Simulation summary

[r2SCAN and r2SCAN+rVV10] Sr4GeTe5 [I4] (remark: signs depend on the cell's orientation): lattice-mediated part of the Pockels coefficient r51 = -10.3 pm/V, lattice-mediated part of the Pockels coefficient r33 = -2.85 pm/V, lattice-mediated part of the Pockels coefficient r13 = -0.46 pm/V, lattice-mediated part of the Pockels coefficient r41 = 1.13 pm/V
[r2SCAN] FeAsP [Pmn2_1] (remark: signs depend on the cell's orientation): lattice-mediated part of the Pockels coefficient r23 = -0.47 pm/V, lattice-mediated part of the Pockels coefficient r33 = -0.41 pm/V, lattice-mediated part of the Pockels coefficient r13 = -0.22 pm/V, lattice-mediated part of the Pockels coefficient r42 = -0.09 pm/V, lattice-mediated part of the Pockels coefficient r51 = 0.13 pm/V
[r2SCAN and r2SCAN+rVV10] santite (KB5O6(OH)4·2H2O) (remark: signs depend on the cell's orientation): lattice-mediated part of the Pockels coefficient r42 = -1.10 pm/V, lattice-mediated part of the Pockels coefficient r23 = -0.82 pm/V, lattice-mediated part of the Pockels coefficient r33 = 0.53 pm/V, lattice-mediated part of the Pockels coefficient r51 = 0.14 pm/V, lattice-mediated part of the Pockels coefficient r13 = 0.10 pm/V
[r2SCAN] Na4BeAlSi4O12Cl [I-4] (remark: signs depend on the cell's orientation): lattice-mediated part of the Pockels coefficient r63 = 0.00 pm/V, lattice-mediated part of the Pockels coefficient r41 = 0.02 pm/V, lattice-mediated part of the Pockels coefficient r13 = -0.08 pm/V, lattice-mediated part of the Pockels coefficient r51 = 0.02 pm/V
[r2SCAN and r2SCAN+rVV10] WSe2 (tungsten diselenide) [P-6m2] (remark: signs depend on the cell's orientation): lattice-mediated part of the Pockels coefficient r22 = -0.03 pm/V
[r2SCAN and r2SCAN+rVV10] BiAsN [Cm] (remark: signs depend on the cell's orientation): lattice-mediated part of the Pockels coefficient r21 = -0.04 pm/V, lattice-mediated part of the Pockels coefficient r62 = -0.10 pm/V, lattice-mediated part of the Pockels coefficient r11 = 0.18 pm/V, lattice-mediated part of the Pockels coefficient r31 = 0.75 pm/V, lattice-mediated part of the Pockels coefficient r53 = 0.25 pm/V, lattice-mediated part of the Pockels coefficient r33 = -1.32 pm/V
[r2SCAN] CaP [P-62m] (remark: signs depend on the cell's orientation): lattice-mediated part of the Pockels coefficient r11 = -0.01 pm/V
[r2SCAN] rhombohedral tricalcium silicate (remark: signs depend on the cell's orientation): lattice-mediated part of the Pockels coefficient r33 = 1.36 pm/V, lattice-mediated part of the Pockels coefficient r13 = -0.81 pm/V, lattice-mediated part of the Pockels coefficient r51 = -0.48 pm/V, lattice-mediated part of the Pockels coefficient r22 = -0.34 pm/V
[r2SCAN and r2SCAN+rVV10] wurtzite cadmium selenide (remark: signs depend on the cell's orientation): lattice-mediated part of the Pockels coefficient r33 = -1.00 pm/V, lattice-mediated part of the Pockels coefficient r13 = 0.48 pm/V, lattice-mediated part of the Pockels coefficient r51 = 0.43 pm/V
[r2SCAN] ordered Cd0.2Zn0.8Se [R3m] (remark: signs depend on the cell's orientation): lattice-mediated part of the Pockels coefficient r33 = -0.29 pm/V, lattice-mediated part of the Pockels coefficient r22 = 0.32 pm/V, lattice-mediated part of the Pockels coefficient r51 = 0.24 pm/V, lattice-mediated part of the Pockels coefficient r13 = 0.09 pm/V
[r2SCAN and r2SCAN+rVV10] NbN2F5 [Imm2] (remark: signs depend on the cell's orientation): lattice-mediated part of the Pockels coefficient r23 = 2.04 pm/V, lattice-mediated part of the Pockels coefficient r13 = 1.28 pm/V, lattice-mediated part of the Pockels coefficient r33 = 2.08 pm/V, lattice-mediated part of the Pockels coefficient r42 = 0.28 pm/V, lattice-mediated part of the Pockels coefficient r51 = -0.30 pm/V
[r2SCAN] Ru2As3P [Pm] (remark: signs depend on the cell's orientation): lattice-mediated part of the Pockels coefficient r11 = 0.26 pm/V, lattice-mediated part of the Pockels coefficient r21 = 0.78 pm/V, lattice-mediated part of the Pockels coefficient r23 = -0.06 pm/V, lattice-mediated part of the Pockels coefficient r31 = 0.38 pm/V, lattice-mediated part of the Pockels coefficient r33 = -0.12 pm/V, lattice-mediated part of the Pockels coefficient r62 = 0.19 pm/V
[r2SCAN] IrSiS [P21] (remark: signs depend on the cell's orientation): lattice-mediated part of the Pockels coefficient r22 = -0.28 pm/V, lattice-mediated part of the Pockels coefficient r61 = -0.11 pm/V, lattice-mediated part of the Pockels coefficient r12 = 0.10 pm/V, lattice-mediated part of the Pockels coefficient r43 = -0.21 pm/V, lattice-mediated part of the Pockels coefficient r63 = -0.08 pm/V, lattice-mediated part of the Pockels coefficient r32 = 0.01 pm/V
[r2SCAN] CsAsF4 [P21] (remark: signs depend on the cell's orientation): lattice-mediated part of the Pockels coefficient r22 = -1.14 pm/V, lattice-mediated part of the Pockels coefficient r43 = 0.41 pm/V, lattice-mediated part of the Pockels coefficient r12 = 0.62 pm/V, lattice-mediated part of the Pockels coefficient r32 = -0.81 pm/V, lattice-mediated part of the Pockels coefficient r41 = -0.32 pm/V, lattice-mediated part of the Pockels coefficient r63 = -0.30 pm/V
[r2SCAN] In4Sn3O12 [P1] (remark: signs depend on the cell's orientation): lattice-mediated part of the Pockels coefficient r33 = -1.29 pm/V, lattice-mediated part of the Pockels coefficient r22 = -0.49 pm/V, lattice-mediated part of the Pockels coefficient r32 = 0.61 pm/V, lattice-mediated part of the Pockels coefficient r43 = 0.56 pm/V, lattice-mediated part of the Pockels coefficient r23 = -0.60 pm/V, lattice-mediated part of the Pockels coefficient r13 = -0.53 pm/V
[r2SCAN and r2SCAN+rVV10] BiO(IO3) (bismuth oxyiodate) [Pca2_1] (remark: signs depend on the cell's orientation): lattice-mediated part of the Pockels coefficient r33 = 5.40 pm/V, lattice-mediated part of the Pockels coefficient r13 = 5.17 pm/V, lattice-mediated part of the Pockels coefficient r51 = 2.93 pm/V, lattice-mediated part of the Pockels coefficient r42 = -1.57 pm/V, lattice-mediated part of the Pockels coefficient r23 = -0.32 pm/V
[r2SCAN] BaB5O7F3 [Cmc21] (remark: signs depend on the cell's orientation): lattice-mediated part of the Pockels coefficient r51 = 0.68 pm/V, lattice-mediated part of the Pockels coefficient r13 = 0.34 pm/V, lattice-mediated part of the Pockels coefficient r33 = -0.14 pm/V, lattice-mediated part of the Pockels coefficient r42 = -0.09 pm/V, lattice-mediated part of the Pockels coefficient r23 = 0.20 pm/V
[r2SCAN] CaMg3Si4O12 [C2] (remark: signs depend on the cell's orientation): lattice-mediated part of the Pockels coefficient r22 = 0.57 pm/V, lattice-mediated part of the Pockels coefficient r12 = 0.40 pm/V, lattice-mediated part of the Pockels coefficient r61 = 0.21 pm/V, lattice-mediated part of the Pockels coefficient r32 = -0.17 pm/V, lattice-mediated part of the Pockels coefficient r43 = -0.13 pm/V, lattice-mediated part of the Pockels coefficient r63 = -0.13 pm/V
[r2SCAN and r2SCAN+rVV10] C7H3N2NaO6 [P3_121] (remark: signs depend on the cell's orientation): lattice-mediated part of the Pockels coefficient r11 = -0.08 pm/V, lattice-mediated part of the Pockels coefficient r41 = -0.28 pm/V
[r2SCAN] Ag4(SO4)Te [P2_13] (remark: signs depend on the cell's orientation): lattice-mediated part of the Pockels coefficient r41 = 0.69 pm/V
[r2SCAN] InNbTeO5(TeO3) [Pca2_1] (remark: signs depend on the cell's orientation): lattice-mediated part of the Pockels coefficient r33 = -10.3 pm/V, lattice-mediated part of the Pockels coefficient r42 = -6.25 pm/V, lattice-mediated part of the Pockels coefficient r23 = -2.94 pm/V, lattice-mediated part of the Pockels coefficient r51 = -3.01 pm/V, lattice-mediated part of the Pockels coefficient r13 = 0.77 pm/V
[r2SCAN] La2Ti2O7 [Cmc21] (remark: signs depend on the cell's orientation): lattice-mediated part of the Pockels coefficient r33 = -15.2 pm/V, lattice-mediated part of the Pockels coefficient r51 = -15.1 pm/V, lattice-mediated part of the Pockels coefficient r13 = -10.9 pm/V, lattice-mediated part of the Pockels coefficient r23 = -3.78 pm/V, lattice-mediated part of the Pockels coefficient r42 = 2.21 pm/V
[r2SCAN] YScCF2 [P3m1] (remark: signs depend on the cell's orientation): lattice-mediated part of the Pockels coefficient r22 = -2.14 pm/V, lattice-mediated part of the Pockels coefficient r33 = -0.79 pm/V, lattice-mediated part of the Pockels coefficient r51 = 1.64 pm/V, lattice-mediated part of the Pockels coefficient r13 = 0.80 pm/V
[r2SCAN and r2SCAN+rVV10] MoS2 (molybdenum disulfide) [P-6m2] (remark: signs depend on the cell's orientation): lattice-mediated part of the Pockels coefficient r22 = 0.10 pm/V